{"compound": "monoclinic AgCu5Sn2", "space_group": "#6", "system": "+1.6% uniaxial strain along [001]", "method": "SevenNet-0 (machine-learned potential)", "elastic strain energy [meV atom⁻¹]": 0.595, "uniaxial tensile stress (negative in compression) [GPa]": 0.761}
{"compound": "trigonal lanthanum silver oxysulfide (LaAgOS)", "space_group": "#156", "system": "+2.4% uniaxial strain along [1-100]", "method": "PBE", "elastic strain energy [meV atom⁻¹]": 1.336, "uniaxial tensile stress (negative in compression) [GPa]": 0.793}